Calculated properties

When an O vacancy near the interface of orthorhombic Hf0.5Zr0.5O2(100) on amorphous SiO2 (0.6 Å into the amorphous SiO2 from interface 1, at a site bonded to 1 Hf + 1 Si) is calculated with HSE06 (remark: one site in one model; a metastable level; this method missed its lab check; includes rebonding), the vertical level above valence band of orthorhombic Hf0.5Zr0.5O2 (charge +1 to 0) is 5.30 eV, the structural relaxation energy after vertical charging, q = +1 to q = 0 is 2.53 eV, the vertical level above valence band of orthorhombic Hf0.5Zr0.5O2 (charge 0 to +1) is 0.36 eV, the structural relaxation energy after vertical charging, q = 0 to q = +1 is 2.41 eV and the ΔQ between the relaxed geometries of charge states +1 and 0 is 14.5 amu^½ Å.